Relaxed structures from a DFT study of these cases, among others:
- the reaction PbCl* + F* + HCl(g) → PbCl2* + HF(g) at a top Pb atom (originally bonded to 7 F) on β-PbF2(111)
- the reaction PbCl2* → Pb vacancy + PbCl2(g) at a top Pb atom (originally bonded to 7 F) on β-PbF2(111)
- the reaction Pb* + 2 F* → Pb vacancy + PbF2(g) at a top Pb atom (originally bonded to 7 F) on β-PbF2(111)
- the reaction Pb* + 2 F* + 2 HCl(g) → Pb vacancy + PbCl2(g) + 2 HF(g) at a top Pb atom (originally bonded to 7 F) on β-PbF2(111)
- the etch reaction PbF2(s) + 2 HCl(g) → PbCl2(g) + 2 HF(g) of bulk PbF2 (Fm-3m)
- the reaction PbCl* + F* + SiCl4(g) → PbCl2* + SiFCl3(g) at a top Pb atom (originally bonded to 7 F) on β-PbF2(111)
- the reaction Pb* + 2 F* + 2 SiCl4(g) → Pb vacancy + PbCl2(g) + 2 SiFCl3(g) at a top Pb atom (originally bonded to 7 F) on β-PbF2(111)
- a top Pb atom (originally bonded to 7 F) carrying 1 Cl (the surface has 1 F fewer) on β-PbF2(111)

They can include metastable forms and reference structures, such as a clean host or a free molecule. Learned potentials proposed many of the starting structures, and made any amorphous part.

A slab (2 Cl, 52 F and 27 Pb atoms), relaxed in r2SCAN+rVV10 with the first 18 atoms held:
81
Lattice="12.4969 0 0 6.2484 10.8226 0 0 0 27.5" pbc="T T F"
F 4.166 0.001 6.001
F 8.331 0.001 6
F 12.496 0.004 6
F 2.083 3.609 6.001
F 6.249 3.609 6
F 10.413 3.61 6.001
F 4.167 7.217 6
F 8.331 7.219 6
F 12.497 7.216 6.001
Pb 4.162 2.405 6.655
Pb 8.329 2.406 6.654
Pb 12.493 2.402 6.655
Pb 6.244 6.012 6.654
Pb 10.411 6.012 6.655
Pb 14.575 6.012 6.655
Pb 8.329 9.618 6.656
Pb 12.495 9.621 6.655
Pb 16.66 9.619 6.654
F 6.252 1.205 7.536
F 4.169 4.819 7.549
F 14.588 8.417 7.55
F 2.075 1.203 7.551
F 10.416 1.204 7.557
F 8.332 4.814 7.557
F 12.493 4.811 7.561
F 6.246 8.419 7.556
F 10.408 8.415 7.55
F 4.153 2.391 9.089
F 8.328 2.406 9.104
F 12.503 2.419 9.113
F 6.258 6.002 9.115
F 10.43 6.014 9.112
F 14.55 5.998 9.107
F 8.355 9.635 9.106
F 12.482 9.619 9.09
F 16.656 9.637 9.115
Pb 2.083 1.203 10.008
Pb 6.25 1.205 9.989
Pb 10.413 1.192 10.031
Pb 4.17 4.821 10.016
Pb 8.319 4.813 10.03
Pb 12.495 4.812 10.029
Pb 6.238 8.413 10.037
Pb 10.409 8.42 10.01
Pb 14.588 8.42 10.014
F 16.651 7.208 10.795
F 0.013 0 10.901
F 8.324 0.015 10.859
F 6.257 3.597 10.858
F 8.34 7.232 10.902
F 10.394 10.813 10.943
F 10.399 3.602 10.995
F 14.579 3.621 10.969
F 12.507 7.208 10.97
F 10.422 1.13 12.521
F 2.078 1.213 12.518
F 6.223 1.188 12.482
F 4.219 4.832 12.502
F 12.493 4.809 12.54
F 8.266 4.854 12.521
F 6.203 8.39 12.513
F 10.42 8.411 12.517
F 14.623 8.456 12.503
Pb 0.056 0.033 13.398
Pb 4.166 0.003 13.391
Pb 8.267 0.026 13.39
Pb 6.239 3.543 13.391
Pb 2.086 3.61 13.398
Pb 10.407 3.605 13.405
Pb 12.5 7.219 13.399
Pb 16.606 7.185 13.435
Pb 8.385 7.252 13.399
F 4.172 2.395 14.032
F 8.303 2.39 14.024
F 12.505 2.397 14.008
F 10.41 6.025 14.007
F 14.598 6.025 14.043
F 8.344 9.628 14.032
F 12.492 9.634 14.034
Cl 6.201 5.974 15.067
Cl 16.606 9.601 15.066

A slab (2 Cl, 52 F and 27 Pb atoms), relaxed in r2SCAN+rVV10 with the first 18 atoms held:
81
Lattice="12.4969 0 0 6.2484 10.8226 0 0 0 27.5" pbc="T T F"
F 4.166 0.001 6.001
F 8.331 0.001 6
F 12.496 0.004 6
F 2.083 3.609 6.001
F 6.249 3.609 6
F 10.413 3.61 6.001
F 4.167 7.217 6
F 8.331 7.219 6
F 12.497 7.216 6.001
Pb 4.162 2.405 6.655
Pb 8.329 2.406 6.654
Pb 12.493 2.402 6.655
Pb 6.244 6.012 6.654
Pb 10.411 6.012 6.655
Pb 14.575 6.012 6.655
Pb 8.329 9.618 6.656
Pb 12.495 9.621 6.655
Pb 16.66 9.619 6.654
F 10.414 1.2 7.549
F 10.413 8.418 7.532
F 2.073 1.206 7.552
F 6.257 1.205 7.552
F 4.168 4.823 7.63
F 8.334 4.807 7.56
F 12.493 4.808 7.56
F 6.241 8.422 7.56
F 14.587 8.421 7.559
F 4.165 2.371 9.101
F 8.337 2.411 9.089
F 12.488 2.41 9.09
F 6.302 6.018 9.121
F 14.523 6.017 9.121
F 10.412 6.065 9.073
F 8.386 9.598 9.068
F 12.439 9.599 9.067
F 16.661 9.637 9.102
Pb 10.413 8.42 9.937
Pb 2.091 1.21 9.998
Pb 6.235 1.211 9.997
Pb 10.412 1.188 10.008
Pb 8.318 4.819 10.009
Pb 12.508 4.818 10.009
Pb 6.242 8.406 10.015
Pb 14.584 8.407 10.016
Pb 4.166 4.82 10.204
F 16.661 7.38 10.71
F 6.439 3.507 10.791
F 14.385 3.506 10.793
F 8.327 0.023 10.891
F 12.499 0.023 10.89
F 10.412 3.554 11.009
F 8.399 7.271 11.028
F 12.426 7.27 11.029
F 10.413 10.726 11.022
F 4.164 3.099 12.179
F 5.677 5.685 12.164
F 15.148 5.684 12.166
F 10.413 1.081 12.531
F 2.096 1.214 12.542
F 6.233 1.214 12.543
F 6.19 8.458 12.537
F 14.637 8.458 12.536
F 8.347 4.82 12.554
F 12.478 4.82 12.554
F 10.413 8.413 12.602
Pb 6.254 3.616 13.224
Pb 14.571 3.616 13.224
Pb 4.165 7.177 13.241
Pb 8.372 7.245 13.335
Pb 12.454 7.244 13.335
Pb 10.413 10.782 13.329
Pb 8.305 0.049 13.394
Pb 12.52 0.049 13.395
Pb 10.412 3.578 13.398
F 10.413 6.14 13.949
F 8.436 9.569 13.941
F 12.389 9.568 13.94
F 8.377 2.369 13.977
F 12.448 2.368 13.978
Cl 4.164 4.869 15.066
Cl 16.662 9.722 15.089

A molecule (2 Cl and 1 Pb atoms), relaxed in r2SCAN+rVV10:
3
pbc="F F F"
Pb 0.872 0.335 0.525
Cl 0.596 -1.422 -1.177
Cl -1.468 1.086 0.652
